a-InGaZnO4 at a low density of 5.53 g/cm³, O atom (bonded to 3 In; 3.75 Å from the defect) at an O vacancy (charge +2; the missing O was bonded to 2 In and 1 Zn; nearest metals Zn at 2.8 Å, In at 2.9 Å, Zn at 3.2 Å, In at 3.3 Å and Ga at 3.6 Å) by HSE06 on r2SCAN geometries (remark: such values missed their lab check; a learned potential made the glass) => ¹⁷O QCC (C_Q) 4.98 MHz